TiO4Se (space group P212121, #19) by r²SCAN+rVV10 -> ΔHf -2.07 eV/atom
Na2LiSi3 (space group C2/c) by DFT (r2SCAN) -> ΔHf -0.09 eV/atom